* substitution of Si by Zr at the coincidence interface formed by the Si-terminated (111) surface of CoSi2 and the Ta-terminated (0001) surface of WC-type TaN, one solute atom per 0.86 nm², matched at 7:12 surface cells, rotated by 10.9°, TaN strained by -2.2% and -2.2%: DFT-PBEsol (remark: not checked against measurements; an idealized interface, with no sites tried inside the TaN) segregation energy at the most stable site, relative to a substitutional site in bulk CoSi2 (negative = favorable segregation) -1.27 eV